DFT results

Formula	Space group	System	Functional	Remark	Result
MnRh2Sb	I4/mmm	(100) surface, 6.1 Å film	r²SCAN	-	density of states within about 0.2 eV of the Fermi level 0.604 states/eV per atom; spin polarisation near the Fermi level 10.52 %; largest spin moment on one atom 4.403 μB
LaBr2 (lanthanum(II) bromide)	-	sulfur atom occupying a bromine lattice site in a sheet, 1 in 24	SevenNet-0 (machine-learned potential)	-	substitution energy -0.6 eV
K2BC3N3(010) surface	Fdd2, #43	13.3 Å film	HLE17	-	electron affinity 2.2 eV
Cu3NiTe4	P-43m	-	PBEsol+DMFT	-	largest lasting moment of a d shell in the paramagnet 0.162 μB; largest instantaneous moment of a d shell 1.040 μB; mass enhancement of the quasiparticles 1.199
SnSi6C(010) surface	Cm, #8	5.5 Å film	rev-vdW-DF2	-	ionization potential 5.0 eV
intermetallic Pt4Ni3Sn(100) surface	I4/mmm, #139	7.8 Å film	HSE	doubtful: the cells may be in different spin or electronic states, so their differences needn't come from the stated change	density of states within about 0.2 eV of the Fermi level 0.322 states/eV per atom; spin polarisation near the Fermi level -3.89 %; largest spin moment on one atom 1.353 μB
magnesium cobalt fluoride Mg3CoF8	C2/m, #12	-	HSE	-	largest spin moment on one atom 2.630 μB
Nb2WTiO8	Cmmm	-	GGA-PBEsol	-	theoretical band gap 0.0 eV
double perovskite strontium aluminum tantalate	-	sulfur atom occupying an oxygen lattice site, 8.33% S	HSE	-	mean distance from the doped site to its 2 nearest neighbours 2.406 Å; change in volume per atom 9.298 %
La2PdNi3As4	P-4m2	neutral Pd-on-Ni antisite (4-fold site), 30-atom cell	HISS	-	density of states within about 0.4 eV of the Fermi level 0.308 states/eV per atom
cesium sodium tantalum sulfide CsNa2TaS4	I-42m, #121	-	GGA-PBEsol	-	shear modulus (Hill average) 8.32 GPa; Young's modulus (Hill average) 22.19 GPa; elastic constant C11 45.09 GPa; elastic constant C12 18.84 GPa; elastic constant C13 12.67 GPa
intermetallic MgCo4Sn6(001) surface	I-42m, #121	9.3 Å film	DFT-LDA	-	work function 4.7 eV
cobalt platinum silicide Co2PtSi2	P4/mbm, #127	(100)-oriented surface, 13.2 Å film	GGA-PBEsol	doubtful: a missing or small moment may come from starting with too little spin, or none	density of states within about 0.2 eV of the Fermi level 0.745 states/eV per atom
intermetallic Nb2CuZn3(10-10) surface	P63/mmc, #194	13.0 Å film	HSE	-	density of states within about 0.2 eV of the Fermi level 0.404 states/eV per atom
intermetallic PtAg3	Pm-3m, #221	gallium atom occupying a silver lattice site, 1 in 24	HSE	-	substitution energy -1.4 eV
intermetallic Ti2NbSn(001) surface	Cmcm, #63	7.1 Å film	PET-OMat-S (machine-learned potential)	-	surface energy 1.7 J/m²